Simulation summary

K2NiAs2 (Cmcm)
functional: r²SCAN
ρ: 3.74 g/cc
energy relative to the most stable decomposition products: 182 meV atom⁻¹
E_coh per atom: 2.77 eV per atom
electronic DOS g(EF): 0.43 per eV per atom

MnFeF6 (P-1), start: HSE06
functional: DFT (HSE06)
HSE06 generalized Kohn–Sham gap underlying the G₀W₀ calculation: 2.76 eV

CuMnO2 (C2/m)
functional: r²SCAN+U
ΔEf: -1.50 eV per atom

Mg5B6O14 (P-1)
functional: r²SCAN
orientationally averaged coefficient of linear thermal expansion αL at 300 K from fully quasiharmonic r²SCAN calculations: 10.1 ×10⁻⁶ K⁻¹
r²SCAN fraction of the positive part of CTE(300 K) compensated by modes with γi < 0: 0.0 %

GeBr2 (P-3m1)
functional: r²SCAN+rVV10
net spin moment: 0.00 Bohr magnetons per atom

Li2GaAlS4 (I-4)
functional: HSEsol
calculated direct gap Eg^dir: 4.39 eV
ρ: 2.54 g/cc

K2NaAuTe2 (Ibam)
functional: GGA-PBE
net spin moment: 0.00 Bohr magnetons per atom

GaAl2CrO6 (R3)
functional: r²SCAN+U
ρ: 4.97 g/cc
energy relative to the most stable decomposition products: 13 meV atom⁻¹

Mg2VB6 (P6/mmm)
functional: r²SCAN
modulus of elasticity in shear: 184 GPa
elastic modulus: 419 GPa

Pb2MgF6 (I4/mmm)
functional: HSE
calculated direct gap Eg^dir: 6.23 eV
ρ: 7.42 g/cc

B3CN3 (R3m)
functional: r²SCAN
mean atomic volume: 5.9 A^3/atom

Hg2SiO3(CO3) (Pmc21)
functional: r²SCAN
net spin moment: 0.00 Bohr magnetons per atom